First-principles data

| crystal | space group | system | functional | remark | substitutional energy [eV] |
|---|---|---|---|---|---|
| rhombohedral MoS2 | - | silicon at the molybdenum position (Si_Mo), 1-in-12 replacement | PET-OMat-S+D3(BJ) (machine-learned potential) | - | 3.48 |
| SnHfS2Te2 | No. 8 | antimony at the tellurium position (Sb_Te) (site 3 of 3), 1-in-12 replacement | HSE06 | doubtful: it includes the strain energy of another functional's geometry | 0.80 |
| wurtzite-stannite ZnCu2SiSe4 | - | carbon at the silicon position (C_Si), 1-in-4 replacement | PBEsol | - | 3.80 |
| Cd7S2Se3Te2 | Cm | Sb substituting for Te (site 2 of 2), 1 in 6 | PET-OMat-S+D3(BJ) (machine-learned potential) | - | 1.48 |
| In2NP | No. 8 | oxygen at the phosphorus position (O_P) (site 3 of 3), 1-in-9 replacement | PBEsol | - | -2.05 |
| La3PdCu3 | C2 | Lu substituting for La (12-fold site), 1 in 15 | r2SCAN+D3(BJ)-ATM | - | 0.18 |
| SnGeTe2 | C2 | Bi substituting for Sn (site 2 of 3), 1 in 9 | WC | doubtful: it includes the strain energy of another functional's geometry | 0.57 |
| HfSe3 | No. 11 | rhodium at the hafnium position (Rh_Hf), 1-in-8 replacement | HSE06+D3(BJ) | doubtful: it includes the strain energy of another functional's geometry | 5.03 |
| rock-salt HfC | Fm-3m | Br substituting for C, 1 in 16 | r2SCAN+SOC | - | 2.81 |
| CuBC4N4 | P-43m | Al substituting for N, 1 in 16 | HSE06 | - | 4.48 |
| ordered Sn0.375Ge0.3125Si0.3125 | No. 156 | gallium at the germanium position (Ga_Ge) (site 3 of 5), 1-in-15 replacement | PBEsol | - | 0.08 |
| TaAs | No. 109 | zirconium at the tantalum position (Zr_Ta), 1-in-18 replacement | r²SCAN | doubtful | -1.05 |
| Co2Rb5O4 | No. 2 | nickel at the cobalt position (Ni_Co) (3-fold site), 1-in-8 replacement | r2SCAN+rVV10 | doubtful: it includes the strain energy of another functional's geometry | 0.29 |
| Ni3Pt4TiSi8 | No. 6 | ruthenium at the platinum position (Ru_Pt) (site 2 of 4), 1-in-8 replacement | optPBE-vdW | doubtful: it includes the strain energy of another functional's geometry | 0.29 |
| SrNiSi2 | R-3m | As substituting for Si, 1 in 16 | PBEsol | - | -0.03 |
| Sn2Mg2Sr | No. 67 | lead at the tin position (Pb_Sn) (4-fold site), 1-in-12 replacement | r²SCAN | doubtful: it includes the strain energy of another functional's geometry | 0.10 |
| CoTaZrSi2 | No. 119 | platinum at the cobalt position (Pt_Co), 1-in-5 replacement | HSE06 | doubtful: it includes the strain energy of another functional's geometry | -0.23 |
| BiRu2Ba3O9 | No. 164 | boron at the oxygen position (B_O) (next to 1 Ru), 1-in-18 replacement | r²SCAN | - | 5.35 |
| CaPt3PdB | P6/mmm | Au substituting for Pd, 1 in 6 | r²SCAN | - | -0.22 |
| TiAl3-type InPd3 | - | silver at the indium position (Ag_In), 1-in-8 replacement | HSE06 | - | 2.19 |
| Al4Pd3Ir | No. 146 | indium at the aluminum position (In_Al) (next to 6 Al, 2 Ir and 5 Pd), 1-in-16 replacement | r2SCAN+SOC | doubtful: it includes the strain energy of another functional's geometry | 1.31 |
| MnP-type WP | No. 62 | cadmium at the tungsten position (Cd_W), 1-in-16 replacement | r²SCAN | - | 2.42 |
| Sn2AgAu7Sb2 | No. 12 | germanium at the tin position (Ge_Sn), 1-in-8 replacement | BEEF-vdW | doubtful: it includes the strain energy of another functional's geometry | 0.32 |
| AgLaFr2Br6 | No. 225 | sulfur at the bromine position (S_Br), 1-in-18 replacement | r²SCAN | - | 2.60 |
| Zr5Te6 | No. 164 | yttrium at the zirconium position (Y_Zr) (site 1 of 4), 1-in-15 replacement | r2SCAN+SOC | doubtful: it includes the strain energy of another functional's geometry | -0.67 |
| IrFe4Cr | No. 216 | rhodium at the iridium position (Rh_Ir), 1-in-4 replacement | MACE-MPA-0 (machine-learned potential) | - | 0.19 |
| Al2Co2Si | No. 164 | indium at the aluminum position (In_Al), 1-in-12 replacement | PBEsol | - | 1.21 |
| MoNb6HfN8 | No. 25 | vanadium at the niobium position (site 3 of 6), 1-in-12 replacement | r2SCAN+SOC | doubtful: it includes the strain energy of another functional's geometry | 0.43 |
| AgPd4Sc3 | No. 166 | copper at the palladium position (Cu_Pd) (next to 3 Ag, 6 Pd and 5 Sc), 1-in-16 replacement | PET-OMat-S (machine-learned potential) | - | 1.14 |
| Sc3Rh2In3 | P-62m | Ru substituting for Rh, 1 in 6 | r²SCAN | - | 1.11 |
| CuTa2S4 | No. 156 | bromine at the sulfur position (Br_S) (site 4 of 4), 1-in-16 replacement | r2SCAN+D3(BJ) | - | 1.13 |
| ordered In0.5Ga0.5As0.375Sb0.625 | No. 25 | tin at the antimony position (Sn_Sb) (site 2 of 5), 1-in-10 replacement | HSE06 | doubtful: it includes the strain energy of another functional's geometry | 0.88 |